First-principles data

1. the gas-phase silylation AlCl3 + SiH4 → Al(SiH3)Cl2 + HCl: r²SCAN-D4//ωB97X-D3(BJ) (remark: not checked against measurements; the saddle lies below the separated products) activation enthalpy at 298 K (from separated reactants, singlet path) 134.9 kJ/mol
2. gas-phase reaction HfCl4 + SiF(OSiH3)3 → HfCl3F + SiCl(OSiH3)3, second reactant: a molecular model of a fluoride; surface modeled: silica: ωB97M-V//ωB97X-D3(BJ) (remark: not checked against measurements; another of the model's groups binds in the highest saddle, which may lie too low) activation enthalpy at 298 K (from separated reactants, singlet path) 31.7 kJ/mol
3. gas-phase oxidative addition of HI to Ru(C6H6) to form RuH(C6H6)I: PW6B95-D3(BJ)//ωB97X-D3(BJ) (ωB97X-V for some structures) (remark: the same calculation in ωB97M-V missed its lab check on activation energies) activation enthalpy at 298 K (from separated reactants, triplet path) -62.8 kJ/mol
4. gas-phase reaction WO2Cl2 + NH3 → WO2Cl(NH2) + HCl: CCSD(T)//PBE0-D3(BJ) (remark: not checked against measurements; the barrier from the reactants' complex may be much higher) activation enthalpy at 298 K (one step, from separated reactants) 63.5 kJ/mol
5. gas-phase reaction BH2(OiPr) → BH + iPrOH: CCSD(T)//PBE0-D3(BJ) (remark: not checked against measurements; the saddle lies below the separated products) activation enthalpy at 298 K (one step) 454.5 kJ/mol
6. the gas-phase reaction SnMe3(NHtBu) → SnMe3(NH2) + Me2C=CH2: ωB97M(2)//PBE0-D3(BJ) (remark: not checked against measurements) activation enthalpy at 298 K (one step) 268.7 kJ/mol
7. the gas-phase abstraction TiCl4 + CH3 → TiCl3 + CH3Cl: r²SCAN-D4//ωB97X-D3(BJ) (remark: the same calculation in ωB97M-V missed its lab check on activation energies; the saddle lies below the separated products) activation enthalpy at 298 K (from separated reactants, doublet path) 26.9 kJ/mol
8. gas-phase reaction SnH3(OEt) → SnH2 + EtOH: ωB97M-V//PBE0-D3(BJ) (remark: not checked against measurements) activation enthalpy at 298 K (one step) 198.7 kJ/mol, Gibbs energy of activation at 298 K and 1 bar (one step) 198 kJ/mol, Gibbs energy of activation at 500 K and 1 bar (one step) 197 kJ/mol, Gibbs energy of activation at 700 K and 1 bar (one step) 196 kJ/mol
9. gas-phase reaction MoMe6 + NH3 → MoMe5(NH2) + CH4: r²SCAN-D4//PBE0-D3(BJ) (remark: not checked against measurements; the barrier from the reactants' complex may be much higher) activation enthalpy at 298 K (one step, from separated reactants) 67.4 kJ/mol
10. the gas-phase reaction Ti(OMe)4 + H2 → TiH(OMe)3 + MeOH: ωB97M(2)//PBE0-D3(BJ) (remark: not checked against measurements) activation enthalpy at 298 K (one step, from separated reactants) 137.7 kJ/mol
11. gas-phase reaction Ir(allyl)(CO)2 + NH3 → Ir(NH2)(CO)2 + propene: ωB97M-V//PBE0-D3(BJ) (remark: not checked against measurements; the saddle lies below the separated products; the barrier from the reactants' complex may be much higher) activation enthalpy at 298 K (one step, from separated reactants) 68.9 kJ/mol, Gibbs energy of activation at 298 K and 1 bar (one step, from separated reactants) 113 kJ/mol, Gibbs energy of activation at 500 K and 1 bar (one step, from separated reactants) 145 kJ/mol, Gibbs energy of activation at 700 K and 1 bar (one step, from separated reactants) 175 kJ/mol
12. gas-phase reaction Ta(NtBu)(NMe2)3 + NH3 → Ta(NtBu)(NH2)(NMe2)2 + HNMe2: ωB97M(2)//PBE0-D3(BJ) (remark: not checked against measurements; the barrier from the reactants' complex may be much higher) activation enthalpy at 298 K (one step, from separated reactants) 28.5 kJ/mol